First-principles data

Calculations on a 2D sheet of SiS2 (P21/c, no. 14) (2 ML) with PBE+D3 yield a calculated lowest direct band-gap energy E_dir of 3.344 eV.
Calculations on the (11-20) surface of Al3SbAs2 (P3m1, no. 156) (film thickness 8.3 Å) with HSE06@PBE yield a calculated lowest direct band-gap energy E_dir of 1.833 eV.